neutral Re atom interacting with a neutral Ir atom in vacuum, lowest-energy state found, zero impact parameter, as a function of c.m. collision energy
functional: scalar-relativistic LDA
remark: not checked against measurements
distance of closest approach at 300 eV: 0.993 Å
distance of closest approach at 1000 eV: 0.767 Å
distance of closest approach at 3000 eV: 0.583 Å

neutral Lu atom interacting with a neutral Pb atom in vacuum, lowest-energy state found, zero impact parameter, as a function of c.m. collision energy
functional: scalar-relativistic LDA
remark: not checked against measurements
distance of closest approach at 300 eV: 1.018 Å
distance of closest approach at 1000 eV: 0.776 Å
distance of closest approach at 3000 eV: 0.586 Å

neutral Lu atom interacting with a neutral Re atom in vacuum, lowest-energy state found, zero impact parameter, as a function of c.m. collision energy
functional: scalar-relativistic CCSD(T)
remark: not checked against measurements; lacks spin-orbit coupling, which matters here; less sure, as one determinant describes the pair poorly
distance of closest approach at 1 eV: 1.925 Å
distance of closest approach at 3 eV: 1.818 Å